compound, symmetry, observed, functional, result
Co17Al15, P4/mmm, -, DFT (r2SCAN), ρ 6.44 g/cm^3; energy above the lowest-energy combination of other phases 11 meV per atom; cohesive energy 4.69 eV per atom; N(EF) 0.34 per eV per atom
Nb3SiC3, P6_3/mmc, -, DFT-PBEsol, ρ 6.96 g/cm^3; energy above the lowest-energy combination of other phases 125 meV per atom; N(EF) 0.39 per eV per atom
La2GeS, R-3m, -, DFT (r2SCAN), ρ 5.54 g/cm^3; energy above the lowest-energy combination of other phases 35 meV per atom; N(EF) 0.20 per eV per atom
CIPS (CuInP2S6), Cc, -, r²SCAN+rVV10, ρ 3.41 g/cm^3; energy above the lowest-energy combination of other phases 1 meV per atom; cohesive energy 3.69 eV per atom
HfTi2O6, Pbcn, -, DFT (r2SCAN), ρ 6.52 g/cm^3; energy above the lowest-energy combination of other phases 9 meV per atom; cohesive energy 7.12 eV per atom
Ni7O8, Fm-3m, -, r²SCAN+U, ρ 6.27 g/cm^3
Na4CdP2, Pmn2_1, -, r²SCAN+rVV10, ρ 2.60 g/cm^3; energy above the lowest-energy combination of other phases 38 meV per atom; cohesive energy 2.27 eV per atom
Ba4IrIn, C2/c, -, DFT (r2SCAN), ρ 5.97 g/cm^3; energy above the lowest-energy combination of other phases 42 meV per atom; cohesive energy 3.25 eV per atom; N(EF) 0.48 per eV per atom
Ta5Re4Ni, P4/m, -, DFT (r2SCAN), ρ 17.86 g/cm^3; energy above the lowest-energy combination of other phases 74 meV per atom; cohesive energy 7.76 eV per atom; N(EF) 0.29 per eV per atom
Mg6Ti3O5N4, P-3m1, -, DFT (r2SCAN), ρ 4.15 g/cm^3; energy above the lowest-energy combination of other phases 6 meV per atom; cohesive energy 5.64 eV per atom; N(EF) 0.14 per eV per atom
copper(II) tantalate, P2_1/c, -, DFT (r2SCAN), ρ 8.41 g/cm^3; energy above the lowest-energy combination of other phases 18 meV per atom; cohesive energy 6.65 eV per atom
Sr16CoCuSi30, Pmm2, -, r²SCAN+rVV10, ρ 3.66 g/cm^3; energy above the lowest-energy combination of other phases 61 meV per atom; cohesive energy 4.26 eV per atom; N(EF) 0.46 per eV per atom
K3Sr2P, R-3m, -, DFT (r2SCAN), ρ 1.57 g/cm^3; energy above the lowest-energy combination of other phases 33 meV per atom; cohesive energy 2.09 eV per atom; N(EF) 0.61 per eV per atom
BaS8, C2, -, DFT (r2SCAN), ρ 2.55 g/cm^3; energy above the lowest-energy combination of other phases 50 meV per atom; cohesive energy 3.37 eV per atom
ZnSi2C2, R-3m, -, DFT (r2SCAN), ρ 3.87 g/cm^3; energy above the lowest-energy combination of other phases 318 meV per atom; cohesive energy 5.13 eV per atom; N(EF) 0.10 per eV per atom
Cd4SbP3, P21, -, r²SCAN+rVV10, ρ 5.98 g/cm^3; energy above the lowest-energy combination of other phases 43 meV per atom; cohesive energy 2.43 eV per atom
Hf4C3S, P6_3/mmc, -, DFT (r2SCAN), ρ 11.85 g/cm^3; energy above the lowest-energy combination of other phases 14 meV per atom; cohesive energy 7.68 eV per atom; N(EF) 0.22 per eV per atom
Co3PtSi4, R3, -, DFT (r2SCAN), ρ 8.76 g/cm^3; energy above the lowest-energy combination of other phases 140 meV per atom; cohesive energy 5.21 eV per atom; N(EF) 0.46 per eV per atom
FeB-type hafnium monoboride, Pnma, density = 12.19 g/cm³ (orthorhombic), DFT (r2SCAN), ρ 12.17 g/cm^3; energy above the lowest-energy combination of other phases 14 meV per atom; cohesive energy 7.07 eV per atom; N(EF) 0.37 per eV per atom
Li3(O2)F, R-3c, -, rev-vdW-DF2, ρ 2.36 g/cm^3; energy above the lowest-energy combination of other phases 47 meV per atom
ScNb3O6, P-62m, -, DFT (r2SCAN), ρ 5.81 g/cm^3; energy above the lowest-energy combination of other phases 17 meV per atom; cohesive energy 6.97 eV per atom
Cs3MoO4, Pnma, -, r²SCAN+U, ρ 4.81 g/cm^3; energy above the lowest-energy combination of other phases -19 meV per atom
LaInBiSb, C2/m, -, r²SCAN+rVV10, ρ 7.99 g/cm^3; energy above the lowest-energy combination of other phases 10 meV per atom; cohesive energy 3.83 eV per atom; N(EF) 0.28 per eV per atom
MgTcRuB2, Pmc21, -, DFT-PBEsol, ρ 7.75 g/cm^3; energy above the lowest-energy combination of other phases 86 meV per atom; N(EF) 0.58 per eV per atom